Calculated properties

[DFT-r2SCAN] orthorhombic Y4AsSe3 [Cmmm]: a = 8.184 angstrom, lattice parameter b = 11.56 angstrom, cell length c = 4.085 angstrom
[DFT-r2SCAN] TiSi2 [P3212], Pb substituting for Ti, 1 in 9: a = 4.782 angstrom, cell length c = 6.645 angstrom, ⟨d_NN⟩ (dopant site, 10-fold coordination) = 2.912 angstrom, relative change in volume per atom = 4.592 %
[DFT-r2SCAN] C11b Ti2Pd, point defect Mo_Pd, 1 in every 9 substituted: a = 3.100 angstrom, cell length c = 9.925 angstrom, ⟨d_NN⟩ (dopant site, 8-fold coordination) = 2.703 angstrom, relative change in volume per atom = -0.169 %
[DFT-r2SCAN] Sr2MgAg [P4/mmm], Zn substituting for Mg, 1 in 8: a = 3.987 angstrom, cell length c = 8.197 angstrom, ⟨d_NN⟩ (dopant site, 14-fold coordination) = 3.740 angstrom, relative change in volume per atom = -1.384 %
[DFT-r2SCAN] scheelite-type YVO4, point defect Ge_V, doped with 25% germanium: a = 5.035 angstrom, cell length c = 11.19 angstrom, ⟨d_NN⟩ (dopant site, 4-fold coordination) = 1.766 angstrom, relative change in volume per atom = 0.164 %
[DFT-PBEsol] Al5P4Sb [C2/m]: a = 6.228 angstrom, lattice parameter b = 3.599 angstrom, cell length c = 15.66 angstrom, ρ = 3.633 g/cc, ⟨d_NN⟩ = 2.514 angstrom, mean nearest-neighbour (NN) distance of phosphorus for a coordination number of 6 = 2.517 angstrom
[r2SCAN+rVV10] rhombohedral Sb2Se2Te [R3m], point defect Re_Sb (next to 6 Se), doped with 7.14% rhenium: a = 4.100 angstrom, cell length c = 29.29 angstrom, ⟨d_NN⟩ (dopant site, 6-fold coordination) = 2.564 angstrom, relative change in volume per atom = -1.701 %
[DFT-r2SCAN] rhombohedral Y8SiBi3Te4 [R-3m]: a = 8.776 angstrom, cell length c = 21.46 angstrom
[DFT-r2SCAN] rock salt InSe [Fm-3m], point defect Na_In, 1 in every 16 substituted: a = 5.844 angstrom, ⟨d_NN⟩ (dopant site, 6-fold coordination) = 2.944 angstrom, relative change in volume per atom = -1.041 %
[DFT-r2SCAN] monoclinic W3Mo8 [C2/m], point defect Re_Mo (site 4 of 4), 1 in every 24 substituted: a = 9.974 angstrom, lattice parameter b = 3.156 angstrom, cell length c = 11.37 angstrom, ⟨d_NN⟩ (dopant site, 8-fold coordination) = 2.729 angstrom, relative change in volume per atom = -0.155 %
[DFT-r2SCAN] monoclinic InGa5P6 [P2]: a = 5.524 angstrom, lattice parameter b = 5.525 angstrom, cell length c = 8.733 angstrom
[DFT-r2SCAN] monoclinic Al8As7Sb [Cm], point defect In_Al (site 5 of 8), 1 in every 16 substituted: a = 13.52 angstrom, lattice parameter b = 4.079 angstrom, cell length c = 14.12 angstrom, ⟨d_NN⟩ (dopant site, 4-fold coordination) = 2.625 angstrom, relative change in volume per atom = 1.287 %
[DFT-r2SCAN] C14 YbOs2: a = 5.271 angstrom, cell length c = 8.690 angstrom; vs experiment: a = 5.268, c = 8.69 Å (MgZn2 type (C14))
[DFT-PBEsol] tetragonal InGa3 [P4mm], point defect Ge_In, 1 in every 8 substituted: a = 4.384 angstrom, cell length c = 4.070 angstrom, ⟨d_NN⟩ (dopant site, 12-fold coordination) = 2.953 angstrom, relative change in volume per atom = -1.348 %
[DFT-PBEsol] monoclinic In2GeTe6 [C2/c]: a = 14.33 angstrom, lattice parameter b = 13.38 angstrom, cell length c = 8.200 angstrom, ρ = 5.203 g/cc, ⟨d_NN⟩ = 2.677 angstrom, β angle of the conventional unit cell = 119.9 °
[DFT-r2SCAN] Ba3Cr2S6 [R-3c], La substituting for Ba, 1 in 12 (remark: not the ground state): a = 11.83 angstrom, cell length c = 13.00 angstrom, ⟨d_NN⟩ (dopant site, 8-fold coordination) = 3.058 angstrom, relative change in volume per atom = -0.314 %
[rev-vdW-DF2] hexagonal TiMoS4 [P-6m2], point defect Hf_Ti, 1 in every 4 substituted: a = 3.265 angstrom, cell length c = 12.15 angstrom, ⟨d_NN⟩ (dopant site, 6-fold coordination) = 2.495 angstrom, relative change in volume per atom = 1.867 %
[DFT-r2SCAN] orthorhombic NbMoIr3Co3 [Amm2]: a = 4.306 angstrom, lattice parameter b = 5.395 angstrom, cell length c = 9.343 angstrom, ρ = 14.42 g/cc, ⟨d_NN⟩ = 2.641 angstrom, mean nearest-neighbour (NN) distance of molybdenum for a coordination number of 12 = 2.674 angstrom
[DFT-r2SCAN] W3Cr2N5 [P-6m2]: a = 2.800 angstrom, cell length c = 13.81 angstrom
[DFT-r2SCAN] monoclinic La2RhGa [P2_1/m]: a = 6.326 angstrom, lattice parameter b = 3.981 angstrom, cell length c = 8.888 angstrom, ρ = 7.146 g/cc, ⟨d_NN⟩ = 2.814 angstrom, β angle of the conventional unit cell = 110.7 °
[DFT-r2SCAN] Mg2CrAl3S8 [R-3m]: a = 7.175 angstrom, cell length c = 17.68 angstrom
[DFT-r2SCAN] trigonal Zn4S2SeTe [P3m1], point defect I_Te (site 1 of 2), 1 in every 8 substituted: a = 4.001 angstrom, cell length c = 26.25 angstrom, ⟨d_NN⟩ (dopant site, 4-fold coordination) = 2.810 angstrom, relative change in volume per atom = 0.950 %
[DFT-r2SCAN] V5P3 [P63/mcm], Te substituting for P, 1 in 12: a = 6.982 angstrom, cell length c = 4.820 angstrom, ⟨d_NN⟩ (dopant site, 11-fold coordination) = 2.665 angstrom, relative change in volume per atom = 3.030 %
[DFT-r2SCAN] orthorhombic Pd3Au2Al [Cmmm], point defect Zn_Pd (13-fold site), doped with 8.33% zinc: a = 4.122 angstrom, lattice parameter b = 12.24 angstrom, cell length c = 7.389 angstrom, ⟨d_NN⟩ (dopant site, 13-fold coordination) = 2.866 angstrom, relative change in volume per atom = 0.083 %